TaWN$_{2}$ in Pmn2$_{1}$; GGA-PBEsol; ΔH$_{f}$ -0.57 eV atom⁻¹
Hf$_{2}$SnS$_{6}$ in C2/m, nanosheet, layer count 1; GGA-PBEsol; VBM depth below vacuum 6.57 eV
Ag2O3 in Fdd2, (010) surface, 6.4 Å film; GGA-PBE; electron affinity (EA) 6.75 eV
Sn3GeO8 in I-42m; GGA-PBE; crystallographic density D$_{x}$ 6.810 g/cc; average nearest-neighbor distance ⟨d$_{NN}$⟩ 1.955 Å; a-axis length 5.005 Å; unit-cell edge length c 10.84 Å; average distance from Sn to its 4 nearest neighbors 2.087 Å
NbMoReS6, sheet; r²SCAN; electron affinity (EA) 4.65 eV
corundum-type In2O3 in R-3c, (0001) surface, 9.7 Å film; r²SCAN; VBM depth below vacuum 6.55 eV; vs lab value: In2O3 (Ia-3): ionisation energy 8.15 eV
Ga4AlSb5 in R3m, (11-20) surface, 4.3 Å film; PET-MAD-S 1.6 (machine-learned potential); surface formation energy 0.50 J m⁻²
Lu$_{2}$AlGaO$_{6}$ in R3; GGA-PBE; crystallographic density D$_{x}$ 8.129 g/cc; average nearest-neighbor distance ⟨d$_{NN}$⟩ 1.986 Å; a-axis length 5.338 Å; unit-cell edge length c 13.48 Å; average distance from Al to its 6 nearest neighbors 1.943 Å; average distance from Ga to its 6 nearest neighbors 2.028 Å
Tl$_{2}$InGaSe$_{4}$ in I-42m; GGA-PBE; hole effective mass m$_{h}$* harmonically averaged over directions 0.621 m₀; ΔH$_{mix}$ relative to TlInSe$_{2}$ (I4/mcm) and TlGaSe$_{2}$ (I4/mcm) 0.618 meV per atom
Al2SeS, sheet; r2SCAN+D3(BJ); VBM depth below vacuum 6.33 eV
ZrSnS$_{2}$Se$_{2}$ in P2/m, nanosheet, layer count 1; PBE+rVV10L (remark: doubtful); workfunction 6.16 eV
rock-salt CaSe in Fm-3m, (110) surface, 4.2 Å film; GGA-PBEsol; VBM depth below vacuum 4.91 eV
InGaAlP$_{3}$ in P3m1, (11-20)-oriented surface, slab thickness = 8.0 Å; GGA-PBE; surface formation energy 0.66 J m⁻²
Si$_{7}$C in P-43m, $\mathrm{B_{Si}}$ defect (next to 1 C), 1 out of 28; PBE+D3(BJ) (remark: doubtful); near-Fermi-level density of states (DOS, window half-width ≈ 0.4 eV) 0.162 states/eV per atom
Y4P2S3 in P-43m; PET-MAD-S 1.6 (machine-learned potential); bulk elastic modulus 54 GPa
In$_{3}$Al$_{2}$P$_{4}$As in R3m, (11-20)-oriented surface, slab thickness = 4.0 Å; PBEsol+D3(BJ); electron affinity (EA) 3.54 eV
CdGeAs2 in Amm2; GGA-PBE (remark: doubtful: the average over energy may be far from the value at the Fermi level itself, and can even change the other way); near-Fermi-level density of states (DOS, window half-width ≈ 0.4 eV) 0.288 states/eV per atom
ScAgP$_{2}$S$_{6}$ in P-31c; LDA; calculated E$_{g}$ 1.65 eV
tetragonal tungsten monoboride, (110)-oriented surface, slab thickness = 4.4 Å; r²SCAN; surface formation energy 2.47 J m⁻²
Sb4SeTe5 in P-1, neutral Te vacancy (site 3 of 3), 30-atom cell; PBE+D3(BJ); average outward breathing displacement of the defect's nearest neighbours -0.186 Å; maximum displacement of a host atom from its unrelaxed position 0.272 Å
GeSiC in Imm2; GGA-PBEsol; a-axis length 3.373 Å; unit-cell edge length b 3.428 Å; unit-cell edge length c 14.76 Å; crystallographic density D$_{x}$ 4.387 g/cc; average nearest-neighbor distance ⟨d$_{NN}$⟩ 2.044 Å; shortest interatomic distance 1.966 Å
SnSi$_{3}$O$_{8}$ in Cmmm, $\mathrm{As_{O}}$ defect (next to 3 Si), 1 out of 32; GGA-PBEsol; total spin magnetic moment of the cell 1 μ_B; largest on-site spin moment 0.430 μ_B
PdPtS2, (100) film, about 9 Å thick ({101} on the underlying tetragonal axes); LDA; calculated direct band gap 0.401 eV
Cd$_{3}$PbSe$_{4}$ in Pm-3m; GGA-PBE; ΔH$_{f}$ -0.47 eV atom⁻¹